Simulation summary

NiSn₄ (#123) | r2SCAN | orbital-resolved DOS at EF for Ni 3d (eV⁻¹ per Ni atom) 0.47 | orbital-resolved DOS at EF for Sn 5s (eV⁻¹ per Sn atom) 0.087 | orbital-resolved DOS at EF for Sn 5p (eV⁻¹ per Sn atom) 0.30
Co₂LaSb₂ (#139) | r2SCAN | orbital-resolved DOS at EF for La 5d (eV⁻¹ per La atom) 0.37 | orbital-resolved DOS at EF for La 4f (eV⁻¹ per La atom) 0.10 | orbital-resolved DOS at EF for Co 3d (eV⁻¹ per Co atom) 0.53 | orbital-resolved DOS at EF for Sb 5s (eV⁻¹ per Sb atom) 0.022 | orbital-resolved DOS at EF for Sb 5p (eV⁻¹ per Sb atom) 0.16
Cu₂GaPd₄ (#1) | r2SCAN | orbital-resolved DOS at EF for Pd 4d (eV⁻¹ per Pd atom) 0.35 | orbital-resolved DOS at EF for Cu 3d (eV⁻¹ per Cu atom) 0.13 | orbital-resolved DOS at EF for Ga 4s (eV⁻¹ per Ga atom) 0.12 | orbital-resolved DOS at EF for Ga 4p (eV⁻¹ per Ga atom) 0.28
AgBaIn (#12) | r2SCAN | orbital-resolved DOS at EF for Ba 5d (eV⁻¹ per Ba atom) 0.48 | orbital-resolved DOS at EF for Ag 4d (eV⁻¹ per Ag atom) 0.031 | orbital-resolved DOS at EF for In 5s (eV⁻¹ per In atom) 0.038 | orbital-resolved DOS at EF for In 5p (eV⁻¹ per In atom) 0.57
Ag4Au (C2/m) | r2SCAN | orbital-resolved DOS at EF for Ag 4d (eV⁻¹ per Ag atom) 0.037 | orbital-resolved DOS at EF for Au 5d (eV⁻¹ per Au atom) 0.069
YAg2Sn2 (I4/mmm) | r2SCAN | orbital-resolved DOS at EF for Y 4d (eV⁻¹ per Y atom) 0.52 | orbital-resolved DOS at EF for Ag 4d (eV⁻¹ per Ag atom) 0.035 | orbital-resolved DOS at EF for Sn 5s (eV⁻¹ per Sn atom) 0.025 | orbital-resolved DOS at EF for Sn 5p (eV⁻¹ per Sn atom) 0.21
ordered Sc₃In₀.₂₅Al₀.₇₅ (#123) | r2SCAN | orbital-resolved DOS at EF for Sc 3d (eV⁻¹ per Sc atom) 0.79 | orbital-resolved DOS at EF for In 5s (eV⁻¹ per In atom) 0.003 | orbital-resolved DOS at EF for In 5p (eV⁻¹ per In atom) 0.16 | orbital-resolved DOS at EF for Al 3p (eV⁻¹ per Al atom) 0.17
Ti2RhAl3 (P63/mmc) | r2SCAN | orbital-resolved DOS at EF for Ti 3d (eV⁻¹ per Ti atom) 0.71 | orbital-resolved DOS at EF for Rh 4d (eV⁻¹ per Rh atom) 0.42 | orbital-resolved DOS at EF for Al 3p (eV⁻¹ per Al atom) 0.20
Ba₂MgSi₃Zn₄ (#115) | r2SCAN | orbital-resolved DOS at EF for Ba 5d (eV⁻¹ per Ba atom) 0.39 | orbital-resolved DOS at EF for Zn 3d (eV⁻¹ per Zn atom) 0.009 | orbital-resolved DOS at EF for Si 3p (eV⁻¹ per Si atom) 0.27
C₄Ca₂Co (#72) | r2SCAN | orbital-resolved DOS at EF for Ca 3d (eV⁻¹ per Ca atom) 0.051 | orbital-resolved DOS at EF for Co 3d (eV⁻¹ per Co atom) 0.29 | orbital-resolved DOS at EF for C 2p (eV⁻¹ per C atom) 0.056
AlSi₂Y₃ (#62) | r2SCAN | orbital-resolved DOS at EF for Y 4d (eV⁻¹ per Y atom) 0.68 | orbital-resolved DOS at EF for Al 3p (eV⁻¹ per Al atom) 0.15 | orbital-resolved DOS at EF for Si 3p (eV⁻¹ per Si atom) 0.10
CaZr4Ir5 (P4/mmm) | r2SCAN | orbital-resolved DOS at EF for Ca 3d (eV⁻¹ per Ca atom) 0.18 | orbital-resolved DOS at EF for Zr 4d (eV⁻¹ per Zr atom) 0.53 | orbital-resolved DOS at EF for Ir 5d (eV⁻¹ per Ir atom) 0.64
TaZn₄Zr₅ (#123) | r2SCAN | orbital-resolved DOS at EF for Zr 4d (eV⁻¹ per Zr atom) 0.66 | orbital-resolved DOS at EF for Ta 5d (eV⁻¹ per Ta atom) 1.15 | orbital-resolved DOS at EF for Zn 3d (eV⁻¹ per Zn atom) 0.010
Ge₃Y₂ (#127) | r2SCAN | orbital-resolved DOS at EF for Y 4d (eV⁻¹ per Y atom) 0.41 | orbital-resolved DOS at EF for Ge 4s (eV⁻¹ per Ge atom) 0.045 | orbital-resolved DOS at EF for Ge 4p (eV⁻¹ per Ge atom) 0.21
Hf2NiSi (P21/m) | r2SCAN | orbital-resolved DOS at EF for Hf 5d (eV⁻¹ per Hf atom) 0.80 | orbital-resolved DOS at EF for Ni 3d (eV⁻¹ per Ni atom) 0.45 | orbital-resolved DOS at EF for Si 3p (eV⁻¹ per Si atom) 0.19
La5In4Sn (P4/mmm) | r2SCAN | orbital-resolved DOS at EF for La 5d (eV⁻¹ per La atom) 0.78 | orbital-resolved DOS at EF for La 4f (eV⁻¹ per La atom) 0.10 | orbital-resolved DOS at EF for In 5s (eV⁻¹ per In atom) 0.047 | orbital-resolved DOS at EF for In 5p (eV⁻¹ per In atom) 0.27 | orbital-resolved DOS at EF for Sn 5s (eV⁻¹ per Sn atom) 0.053 | orbital-resolved DOS at EF for Sn 5p (eV⁻¹ per Sn atom) 0.90
Ta3B2 (P4/mbm) | r2SCAN | orbital-resolved DOS at EF for Ta 5d (eV⁻¹ per Ta atom) 0.31 | orbital-resolved DOS at EF for B 2p (eV⁻¹ per B atom) 0.079
Sc4P3 (I-43d) | r2SCAN | orbital-resolved DOS at EF for Sc 3d (eV⁻¹ per Sc atom) 1.36 | orbital-resolved DOS at EF for P 3p (eV⁻¹ per P atom) 0.11
Hf4As3P (P-3m1) | r2SCAN | orbital-resolved DOS at EF for Hf 5d (eV⁻¹ per Hf atom) 0.45 | orbital-resolved DOS at EF for As 4s (eV⁻¹ per As atom) 0.004 | orbital-resolved DOS at EF for As 4p (eV⁻¹ per As atom) 0.042 | orbital-resolved DOS at EF for P 3p (eV⁻¹ per P atom) 0.031
GaS₈Ti₂V₂ (#44) | r2SCAN | orbital-resolved DOS at EF for Ga 4s (eV⁻¹ per Ga atom) 0.004 | orbital-resolved DOS at EF for Ga 4p (eV⁻¹ per Ga atom) 0.003 | orbital-resolved DOS at EF for Ti 3d (eV⁻¹ per Ti atom) 0.10 | orbital-resolved DOS at EF for V 3d (eV⁻¹ per V atom) 0.17 | orbital-resolved DOS at EF for S 3p (eV⁻¹ per S atom) 0.015
P₆Sc₅Zr (#12) | r2SCAN | orbital-resolved DOS at EF for Sc 3d (eV⁻¹ per Sc atom) 0.23 | orbital-resolved DOS at EF for Zr 4d (eV⁻¹ per Zr atom) 0.39 | orbital-resolved DOS at EF for P 3p (eV⁻¹ per P atom) 0.069
In₁₂La₃Sc (#123) | r2SCAN | orbital-resolved DOS at EF for La 5d (eV⁻¹ per La atom) 0.61 | orbital-resolved DOS at EF for La 4f (eV⁻¹ per La atom) 0.15 | orbital-resolved DOS at EF for Sc 3d (eV⁻¹ per Sc atom) 0.88 | orbital-resolved DOS at EF for In 5s (eV⁻¹ per In atom) 0.11 | orbital-resolved DOS at EF for In 5p (eV⁻¹ per In atom) 0.31
SSeV (#166) | r²SCAN+rVV10 | orbital-resolved DOS at EF for V 3d (eV⁻¹ per V atom) 0.76 | orbital-resolved DOS at EF for Se 4p (eV⁻¹ per Se atom) 0.12 | orbital-resolved DOS at EF for S 3p (eV⁻¹ per S atom) 0.073
Mn₃Pt₄Rh (#65) | r2SCAN | orbital-resolved DOS at EF for Mn 3d (eV⁻¹ per Mn atom) 0.26 | orbital-resolved DOS at EF for Rh 4d (eV⁻¹ per Rh atom) 1.29 | orbital-resolved DOS at EF for Pt 5d (eV⁻¹ per Pt atom) 0.47
Sb₂SrZn (#129) | r²SCAN+rVV10 | orbital-resolved DOS at EF for Sr 4d (eV⁻¹ per Sr atom) 0.13 | orbital-resolved DOS at EF for Zn 3d (eV⁻¹ per Zn atom) 0.001 | orbital-resolved DOS at EF for Sb 5s (eV⁻¹ per Sb atom) 0.017 | orbital-resolved DOS at EF for Sb 5p (eV⁻¹ per Sb atom) 0.15
YbAgGa2 (Pnma) | r2SCAN | orbital-resolved DOS at EF for Yb 5d (eV⁻¹ per Yb atom) 0.40 | orbital-resolved DOS at EF for Yb 4f (eV⁻¹ per Yb atom) 1.39 | orbital-resolved DOS at EF for Ag 4d (eV⁻¹ per Ag atom) 0.053 | orbital-resolved DOS at EF for Ga 4s (eV⁻¹ per Ga atom) 0.023 | orbital-resolved DOS at EF for Ga 4p (eV⁻¹ per Ga atom) 0.30
AmO₂Rb (#194) | r2SCAN | orbital-resolved DOS at EF for Am 6d (eV⁻¹ per Am atom) 0.002 | orbital-resolved DOS at EF for Am 5f (eV⁻¹ per Am atom) 0.45 | orbital-resolved DOS at EF for O 2p (eV⁻¹ per O atom) 0.045
AuMnTe₄ (#12) | r²SCAN+rVV10 | orbital-resolved DOS at EF for Mn 3d (eV⁻¹ per Mn atom) 0.27 | orbital-resolved DOS at EF for Au 5d (eV⁻¹ per Au atom) 0.086 | orbital-resolved DOS at EF for Te 5s (eV⁻¹ per Te atom) 0.014 | orbital-resolved DOS at EF for Te 5p (eV⁻¹ per Te atom) 0.44
Ag₂GaPdSc₄ (#166) | r2SCAN | orbital-resolved DOS at EF for Sc 3d (eV⁻¹ per Sc atom) 0.97 | orbital-resolved DOS at EF for Pd 4d (eV⁻¹ per Pd atom) 0.15 | orbital-resolved DOS at EF for Ag 4d (eV⁻¹ per Ag atom) 0.085 | orbital-resolved DOS at EF for Ga 4s (eV⁻¹ per Ga atom) 0.017 | orbital-resolved DOS at EF for Ga 4p (eV⁻¹ per Ga atom) 0.39
MnCo4Ga3 (R-3m) | r2SCAN | orbital-resolved DOS at EF for Mn 3d (eV⁻¹ per Mn atom) 0.33 | orbital-resolved DOS at EF for Co 3d (eV⁻¹ per Co atom) 0.57 | orbital-resolved DOS at EF for Ga 4s (eV⁻¹ per Ga atom) 0.027 | orbital-resolved DOS at EF for Ga 4p (eV⁻¹ per Ga atom) 0.20
CNb₂ (#58) | r2SCAN | orbital-resolved DOS at EF for Nb 4d (eV⁻¹ per Nb atom) 0.48 | orbital-resolved DOS at EF for C 2p (eV⁻¹ per C atom) 0.079
Nb₂PtS₆ (#12) | r²SCAN+rVV10 | orbital-resolved DOS at EF for Pt 5d (eV⁻¹ per Pt atom) 0.13 | orbital-resolved DOS at EF for Nb 4d (eV⁻¹ per Nb atom) 0.24 | orbital-resolved DOS at EF for S 3p (eV⁻¹ per S atom) 0.071